With PET-OMAD-S (machine-learned potential), we obtain for antimony substituting for tungsten (SbW) in trigonal WMoSe2Te2 (P3m1) (1-in-4 doping, with +2.25% equibiaxial strain parallel to (0001)) (remark: doubtful: it includes the strain energy of another functional's geometry) an energy of substitution of 2.85 eV.

With SevenNet-l3i5 (machine-learned potential), we obtain for C substituting for N (next to 4 Nb and 2 Ta) in TaNbN2 (Pmm2) (1 in 16) an energy of substitution of 1.80 eV.

With DFT (r2SCAN), we obtain for tantalum substituting for molybdenum (TaMo) (site 3 of 5) in orthorhombic WMo7N8 (Pmm2) (1 out of 14) an energy of substitution of -1.33 eV.

With vdW-DF2, we obtain for antimony substituting for titanium (SbTi) in trigonal TiSn2S6 (P-3m1) (1 out of 4) (remark: doubtful: it includes the strain energy of another functional's geometry) an energy of substitution of 3.87 eV.

With r²SCAN+D3(BJ), we obtain for phosphorus substituting for oxygen (PO) (next to 1 Ga and 3 In) in rhombohedral GaZnInO4 (R3m) (1 out of 16) an energy of substitution of 6.97 eV.

Calculations on As substituting for Se (site 2 of 3) in ZrPt2Se6 (P-3m1) (1 in 24) with r²SCAN+D3(BJ) yield an energy of substitution of 0.57 eV.

Calculations on aluminum substituting for silicon (AlSi) (site 5 of 9) in monoclinic Ge7Si9 (Pm) (1 out of 18) with DFT (r2SCAN) (remark: doubtful: it includes the strain energy of another functional's geometry) yield an energy of substitution of 0.63 eV.

With PET-MAD-S 1.6 (machine-learned potential), we obtain for As substituting for Te in a sheet of TiPtSe3Te (1 in 6) an energy of substitution of 0.79 eV.

With PET-OMat-S (machine-learned potential), we obtain for tin substituting for molybdenum (SnMo) (site 1 of 2) in trigonal TaMoN2 (P-3m1) (1 out of 8) an energy of substitution of 4.44 eV.

With DFT (PBE), we obtain for carbon substituting for nitrogen (CN) (site 3 of 4) in monoclinic Ge2SiN4 (P21/m) (1 out of 16) an energy of substitution of 2.83 eV.

With DFT (PBE), we obtain for iron substituting for nickel (FeNi) (site 3 of 3) in trigonal NiCuAl3 (P3m1) (1 out of 9) (remark: doubtful) an energy of substitution of 0.41 eV.

With DFT (r2SCAN), we obtain for Sb substituting for Mo (site 2 of 2) in W2MoN3 (P3m1) (1 in 8) (remark: doubtful) an energy of substitution of 2.56 eV.